ordered AlAs0.75Sb0.25 (R3m, no. 160), -1% uniaxial deformation along [0001]; HSE06; electron effective mass: 0.32 m0
In2AlP3 (Cm, no. 8); PBEsol; electron effective mass: 0.12 m0
Sn2H2Cl4 (P21/c, no. 14); HSE06 (remark: doubtful); electron effective mass: 1.44 m0
YAuO2 (P63/mmc, no. 194), -1.5% uniaxial deformation along [11-20]; SCAN; electron effective mass: 0.42 m0
NaIF (I4/mmm); HSE06; electron effective mass: 0.59 m0
ordered Sn0.125Ge0.125Si0.75 (I-4, no. 82), ε_biax = +2.4% in the (100) plane; r2SCAN-L; electron effective mass: 0.28 m0
Li8ZrSnO8 (Amm2); HSE06; electron effective mass: 0.67 m0
R-Nb2O5 (C2/m, no. 12), ε_biax = +2% in the (010) plane; HSE06; electron effective mass: 0.71 m0 [experiment: unstrained Nb2O5 (phase not stated): electron mass = 3 m_e (density-of-states)]
RbAlSe2O8 (P-3m1, no. 164), P = 4 GPa; r²SCAN; electron effective mass: 0.50 m0
Si2C3 (C2/m); PBEsol; electron effective mass: 0.58 m0
Cs2SnCl2At2 (I4/mmm), at 0.5 GPa; r²SCAN; electron effective mass: 0.28 m0
ZnSnSSe (P63mc, no. 186); rev-vdW-DF2; electron effective mass: 0.43 m0
Cs4F3Br (Pmmm, no. 47); PBEsol; electron effective mass: 0.41 m0
hexagonal Be3N2, ε_biax = +3% in the (0001) plane; rMS-RPBEl; electron effective mass: 0.34 m0
SiO2 (P6322), -2% uniaxial strain along [1-100]; HSE06; electron effective mass: 0.57 m0 [experiment: SiO2 (amorphous): electron mass = 0.5 m_e (film, tunnelling effective mass, thermally grown thin oxide, Fowler-Nordheim tunnelling)]
C2H6N10O2 (P-1), -2% biaxial strain in the (001) plane; TASK (remark: doubtful); electron effective mass: 4.65 m0
HfTi2SiC4 (P3m1, no. 156); LAK; electron effective mass: 0.74 m0
TaCoSi (F-43m, no. 216); WC; electron effective mass: 0.44 m0
C4H8N2O3 (P21, no. 4), P = 3 GPa; HSE06+D3; electron effective mass: 2.66 m0
RbMg4As3 (P4/mmm, no. 123), at the lattice parameters of RbMg4Sb3; PBEsol+D3(BJ); electron effective mass: 0.11 m0
Ca2BiInS5 (Cmc21, no. 36); GAM; electron effective mass: 0.33 m0
MgCN2 (R-3m, no. 166); HSE06; electron effective mass: 0.86 m0
S (P21/c, no. 14), P = 4 GPa; vdW-DF; electron effective mass: 1.14 m0
C7H6ClN3O4S2 (P1); HSE06+D3 (remark: doubtful); electron effective mass: 4.72 m0